## Si self-diffusion along the Σ7 (321)[-111] symmetric tilt grain boundary in diamond-cubic Si, net charge 0 e
DD-PBE0 results
remark: not checked against measurements
formation energy of the Si vacancy: 0.90 eV
formation energy of the Si self-interstitial: 1.60 eV